Calculated properties

C7H13EuN2O12 in No. 2 by r²SCAN+rVV10 → electrons per atom (filled shells, Eu 4f) 6.1, band centre from the valence band top (filled shells, Eu 4f) -1.03 eV, electrons per atom (filled shells, C 2p) 2.1, band centre from the valence band top (filled shells, C 2p) -5.58 eV, electrons per atom (filled shells, O 2p) 4.8, band centre from the valence band top (filled shells, O 2p) -3.35 eV
ZrPd$_8$Al$_2$ in No. 12 by DFT (r2SCAN) → electrons per atom (filled shells, Zr 4d) 2.7, band centre from the Fermi level (filled shells, Zr 4d) -3.01 eV, electrons per atom (filled shells, Pd 4d) 9.3, band centre from the Fermi level (filled shells, Pd 4d) -3.09 eV, electrons per atom (filled shells, Al 3p) 2.1, band centre from the Fermi level (filled shells, Al 3p) -3.87 eV